First-principles data

formula  symmetry  functional  formation energy from the elements [eV atom⁻¹]
BeGa₂O₄  No. 227  r2SCAN meta-GGA  -2.24
LiAlSnF6  R3m  r2SCAN meta-GGA  -3.18
RhIrO₄  No. 13  r2SCAN meta-GGA  -0.90
nitronium hexafluorobromate  No. 1  r2SCAN+D4  -0.81